| compound | space group | case | functional | remark | result |
|---|---|---|---|---|---|
| Ni3Si | Pm-3m | Zn migration by the vacancy mechanism, on Ni's site, paired with a vacancy of Ni | r²SCAN | this method missed its lab check; an upper bound | Ea for diffusion at constant cv 0.97 eV |
| MnCl₂(101̄4) slab | - | reaction Mn* + 2 Cl* + 2 CH3SH(g) → Mn vacancy + Mn(SCH3)2(g) + 2 HCl(g) at a top Mn atom (originally bonded to 5 Cl), in-plane supercell area: 1.58 nm2 | HSE06-D3(BJ)//r2SCAN+rVV10 | r2SCAN+rVV10 missed its lab check on which materials etch | overall reaction energy per removed atom 4.48 eV |
| the gas-phase reaction InMe2(O2CH) → InMe2 + O2CH | - | - | a collision-limit estimate on CCSD(T)//PBE0-D3(BJ) | not checked against measurements; a large T1 diagnostic; the program warned about an electronic state | log10 of an upper bound on the high-pressure rate constant in s⁻¹ at 200 °C -31.6; log10 of an upper bound on the high-pressure rate constant in s⁻¹ at 300 °C -22.7; log10 of an upper bound on the high-pressure rate constant in s⁻¹ at 400 °C -16.4 |
| H-covered Si(001)-2×1 | - | reaction GeH3SiH3(g) + H* → GeH3* + SiH4(g) (exchange with a surface group; the molecule's Ge atom gives one of its own H atoms to the leaving group, and takes the surface's) at a surface Ge atom next to Si, 2.36 nm² cell | transition-state theory on r2SCAN+rVV10 | not checked against measurements | log_10 k(800 °C) for barrier crossing by the adsorbed reactant (k in s⁻¹) 6.6 |
| ordered Hf₀.₅Zr₀.₅O₂ | P1̄, No. 2 | Re atom occupying a Hf lattice site (Re_{Hf}), alloy with an ordered atomic arrangement | DD-RSH-CAM | spin-orbit coupling matters here, and is left out; less sure for a partly filled d or f shell | E(0/1-) - E_VBM 5.35 eV; E_CBM - E(0/1-) 1.17 eV; E(1-/3-) - E_VBM 5.88 eV; E_CBM - E(1-/3-) 0.65 eV |
| α-cristobalite SiO₂(101) with 4.9 single Si-OH groups per nm² | - | reaction O-WF5* + BH3 → O-WHF4* + BH2F (ligand swap with a co-reactant; following O-H* + WF6 → O-WF5* + HF; the grafted W is bonded to one O of the surface), 1.63 nm² simulation cell | rev-vdW-DF2//r2SCAN+rVV10 | not checked against measurements; a higher saddle may lie on the way; a lower path may exist | activation energy from the adsorbed state 0.93 eV; transition-state energy relative to the separated reactants 0.07 eV; reverse barrier from an intermediate 0.46 eV; overall barrier height, largest energy difference between any state and a later, higher one, counting desorption 1.09 eV |
| gas-phase dissociation TaO(OH)(OtBu)2 → TaO(OtBu)2 + OH | - | - | ωB97M-V//ωB97X-D3(BJ) | not checked against measurements | bond strength (BDE, 0 K) 5.50 eV |
| symmetric Σ5 [001] tilt grain boundary on the (210) plane of CsCl-type RuAl containing Cl in place of Al | - | areal solute density 2.51 atoms/nm² | LAK + Landauer transport | the same calculation in r2SCAN missed its lab check on pure metals' clean boundaries; may not be converged | ΔγGB (specific resistance change from the clean GB) 0.090 fΩ m²; ASR (area-specific resistance) 2.04 fΩ m²; electron reflection coefficient R (mean) 73.1 %; Landauer conductance per unit area 0.3578 ×10¹⁵ S/m² |
| hydroxylated β-Ga2O3(010), with 5.8 terminal OH and 5.8 bridging OH per nm² | - | reaction O-H* + Sn(NMe2)4 → O-Sn(NMe2)3* + HNMe2 (first ligand exchange), 1.37 nm² cell | transition-state theory on HSE06-D3(BJ)//r2SCAN+rVV10 | r2SCAN+rVV10 missed its lab check on barriers; a lower path may exist | log_10 k(100 °C) for barrier crossing by the adsorbed reactant (k in s⁻¹) 9.1; log_10 k(200 °C) for barrier crossing by the adsorbed reactant (k in s⁻¹) 9.8; log_10 k(300 °C) for barrier crossing by the adsorbed reactant (k in s⁻¹) 10.3; log_10 k(400 °C) for barrier crossing by the adsorbed reactant (k in s⁻¹) 10.7 |
| Al₀.₆₇Sc₀.₃₃N in the sodium chloride structure with Ti occupying 8.33% of the cation positions and C occupying 8.33% of the anion positions | - | fully relaxed Al₂₈Sc₁₆Ti₄C₄N₄₄ supercell, one special quasi-random structure | HSE06 on r2SCAN+rVV10 geometries | not checked against measurements | ΔEv relative to wurtzite (anion alignment) 0.78 eV; ΔEc relative to wurtzite (anion-aligned) -1.26 eV |
| shorted capacitor of polar (Pca21) ZrO2 (001) on Ti-ended TiN(111) and under Mo(110) | - | 8 cation planes thick, rock-salt TiN and bcc Mo strained to fit the film, abrupt single-domain model, polarization counted from cubic fluorite, at the bottom electrode | TASK on r2SCAN+rVV10 geometries | the same calculation in r2SCAN+rVV10 missed its lab check; a band edge is near the Fermi level in r2SCAN+rVV10, so carriers may spill into the film; electrons in the film probably pin an interface's barrier; includes any change in the interface's bonding | electron barrier with polarization pointing away from the electrode minus that with it pointing toward the electrode 0.84 eV |
| bixbyite Y₂O₃ | - | Si–H defect pair (Si_{Y}–Hᵢ), charge +2, C1 symmetry, local vibrational mode: the 2nd highest of 7, a bend or wag of H across its bond to O | r²SCAN | - | KE(defect H)/KE(mode) 0.91; fraction of the mode's kinetic energy on one O atom 0.99 Å from the defect H atom 0.05; displacement angle θ relative to ⟨100⟩ (defect H) 22 deg |
| wurtzite AlN | P63mc | Mg on Al's site next to S on N's site, charge +1, spin 1/2, about Cs symmetry, nucleus: Al with 4 N at 1.86 to 1.96 Å, 1.96 Å from the atom with the most spin | DD-PBE0 on HSE06 geometries | the isotropic part lacks core polarization | a_iso(²⁷Al) -25.8 MHz; axial part b of the aluminum-27 hyperfine interaction (A∥ = A_iso + 2b) 2.59 MHz |
| adsorbed bismuth cluster of 3 atoms on single-layer MoTe₂ | - | minimum-energy configuration found, non-reacted with the surface | GGA-PBEsol | the same calculation in r2SCAN+rVV10 missed its lab check | average adatom–adatom binding energy per atom of the cluster, isolated-adatom reference (positive = attractive) 1.61 eV; energy cost of splitting off one atom as an isolated adatom 2.35 eV; per-atom atomization energy of the supported cluster, to free atoms and the bare surface 2.07 eV |
| a-Ga-Zn-O (cation ratio Ga:Zn = 1:1) | - | Zn atom (bonded to 4 O at 1.96 to 2.05 Å), no defects, quench #5 | HSE06 on r2SCAN geometries | such values missed their lab check; a learned potential made the glass | nuclear quadrupole coupling constant C_Q of ⁶⁷Zn -13.2 MHz |
| amorphous In-Ga-Zn oxide (In:Ga:Zn = 3:1:1) | - | In atom (bonded to 5 O at 2.06 to 2.26 Å), defect-free, quenched sample 5 | r²SCAN | such values missed their lab check, which had only other elements; a learned potential made the glass; the sign means little, as η is near 1 | C_Q(¹¹⁵In) -163 MHz; electric field gradient asymmetry parameter 0.97 |